First-principles data

compound; symmetry; theory; result
AgCuZn2; Fm-3m, No. 225; PBEsol; compression modulus 125 GPa
Ba2Br2HgOS; Cm, No. 8; PBEsol; "aggregate shear-wave velocity V_S 1.426 km/s; Debye temperature from elastic wave velocities 153.1 K"